Computed values

We ran r²SCAN on the (10-10) surface of BaTiO3 (space group P63/mmc) (ending in half a plane of Ba2O2 over 2 O, from the bulk band edges) and found that its CBM depth below vacuum is 2.11 eV. When BaTiO3 (phase not stated) is measured, the electron affinity is 3.82 eV (conduction band minimum relative to vacuum).
We ran HSE06 on monoclinic Pb3SI3Br (100) (space group P21/m, No. 11) (I termination above I and Pb, from the bulk band edges) and found that its CBM depth below vacuum is 4.00 eV.
We ran HSE06 on the (11-20) surface plane of hexagonal RbNiBr3 (rubidium nickel tribromide) (space group P63/mmc, No. 194) (Br termination above RbNiBr, from the bulk band edges) and found that its CBM depth below vacuum is 3.60 eV.
We ran HSE06 on the (101) surface of ThGeO4 (space group I41/amd) (ending in Th over 2 O, from the bulk band edges) and found that its CBM depth below vacuum is 0.20 eV.
When the (101) surface of Ca5MnO6 (space group C2/m) (ending in Ca5MnO6 over Ca5MnO6, from the bulk band edges) is calculated with HSE06, the CBM depth below vacuum is -0.28 eV.
We ran r²SCAN on the (110) surface of cubic Hf3N4 (space group I-43d) (ending in half a plane of Hf over HfN, from the bulk band edges) and found that its CBM depth below vacuum is 1.95 eV.
We ran r2SCAN+U on rhombohedral Ba2NiTeO6 (11-20) (space group R-3m, No. 166) (2 O termination above Ba2NiTeO2, from the bulk band edges) and found that its CBM depth below vacuum is 3.09 eV.
We ran HSE06 on monoclinic Sr2Cu2ZrSe5 (10-1) (space group C2/m, No. 12) (Cu termination above Se, from the bulk band edges) and found that its CBM depth below vacuum is 4.58 eV.
We ran r²SCAN on orthorhombic NaAl5Ti2O12 (100) (space group Pbam, No. 55) (O termination above Ti, Al and 2 O, from the bulk band edges) and found that its CBM depth below vacuum is 5.25 eV.
When tetragonal CsAuI3 perovskite (101) (half a layer of Au termination above I, from the bulk band edges) is calculated with r2SCAN+rVV10, the CBM depth below vacuum is 5.19 eV.
When orthorhombic Ba2PtO3 (110) (space group Immm, No. 71) (half a layer of O termination above Ba2PtO2, from the bulk band edges) is calculated with HSE06, the CBM depth below vacuum is 2.39 eV.
We ran HSE06 on tetragonal HgZnS2 (100) (space group P-4m2, No. 115) (HgS termination above ZnS, from the bulk band edges) and found that its CBM depth below vacuum is 4.92 eV.
We ran r²SCAN on rhombohedral Mg2SeS (10-14) (space group R-3m, No. 166) (Mg2SeS termination above Mg2SeS, from the bulk band edges) and found that its CBM depth below vacuum is 2.60 eV.
We ran HSE06 on the (201) surface plane of monoclinic Ag2VO2(PO4) (silver vanadium phosphorus oxide) (space group C2/m, No. 12) (2 Ag termination above O, from the bulk band edges) and found that its CBM depth below vacuum is 4.28 eV.
When tetragonal Cu4CdZnSn2S8 (102) (space group P-42m, No. 111) (half a layer of S termination above Cu2CdSnS4, from the bulk band edges) is calculated with r²SCAN, the CBM depth below vacuum is 5.13 eV.
We ran r²SCAN on monoclinic Ba2UO2(PO4)2 (20-1) (space group C2/m, No. 12) (Ba termination above O, from the bulk band edges) and found that its CBM depth below vacuum is 3.12 eV.
When monoclinic SrCuSbOSe2 (10-1) (space group P21/m, No. 11) (Cu termination above Se, from the bulk band edges) is calculated with r²SCAN, the CBM depth below vacuum is 3.33 eV.
When tetragonal BeCdSi2P4 (110) (space group I-4, No. 82) (CdSiP2 termination above P, from the bulk band edges) is calculated with HSE06, the CBM depth below vacuum is 3.67 eV.
When the (001) surface of Mg2OS (space group Pmmn) (ending in MgS over O, from the bulk band edges) is calculated with HSE06, the CBM depth below vacuum is 1.51 eV.
We ran HSE06 on rhombohedral SrCaTe2 (21-34) (space group R-3m, No. 166) (SrCaTe2 termination above SrCaTe2, from the bulk band edges) and found that its CBM depth below vacuum is 2.54 eV.
We ran r²SCAN on the (10-10) surface of BaSr2Y6O12 (space group P-6) (ending in 2 O over BaY2, from the bulk band edges) and found that its CBM depth below vacuum is 2.75 eV.
We ran HSE06 on the (100) surface of Ba2MgAs2 (space group Cmc21) (ending in Ba2MgAs2 over Ba2MgAs2, from the bulk band edges) and found that its CBM depth below vacuum is 2.27 eV.
We ran HSE06 on cubic Ga4Sb3As (110) (space group P-43m, No. 215) (Ga2Sb2 termination above Ga2SbAs, from the bulk band edges) and found that its CBM depth below vacuum is 4.41 eV.
We ran r²SCAN on zinc blende ZnO (110) (ZnO termination above ZnO, from the bulk band edges) and found that its CBM depth below vacuum is 5.00 eV. Experiment gives ZnO (hexagonal, P63mc) an electron affinity of 4.57 eV.
When orthorhombic BaCu2Te2 (001) (space group Pnma, No. 62) (Ba termination above Te, from the bulk band edges) is calculated with r2SCAN+rVV10, the CBM depth below vacuum is 2.28 eV.
We ran r2SCAN+rVV10 on tetragonal Ag2InAlSe4 (101) (space group I-4, No. 82) (Ag termination above Se and Ag, from the bulk band edges) and found that its CBM depth below vacuum is 4.70 eV.
We ran r2SCAN+rVV10 on tetragonal Ag2BeSnSe4 (102) (space group I-4, No. 82) (Se termination above Ag2BeSnSe2, from the bulk band edges) and found that its CBM depth below vacuum is 4.89 eV.
We ran r²SCAN on the (111) surface of CaCTeO5 (space group Pbca) (ending in O over 3 O, from the bulk band edges) and found that its CBM depth below vacuum is 2.11 eV.
When monoclinic Ga4SnO8 (71-1) (space group C2/m, No. 12) (Ga4SnO8 termination above Ga4SnO8, from the bulk band edges) is calculated with r²SCAN, the CBM depth below vacuum is 5.19 eV.
When the (110) surface of AgAlGeO4 (space group I-4) (ending in O over Ge, from the bulk band edges) is calculated with r²SCAN, the CBM depth below vacuum is 5.34 eV.
When monoclinic Ca3Mo2O7 (110) (space group Cc, No. 9) (O (out of CaO) termination above Ca (out of CaO) and MoO3, from the bulk band edges) is calculated with r2SCAN+U, the CBM depth below vacuum is 2.50 eV.
We ran HSE06 on monoclinic Cs3AlTe3 (100) (space group P21/c, No. 14) (Cs termination above CsTe, from the bulk band edges) and found that its CBM depth below vacuum is 0.98 eV.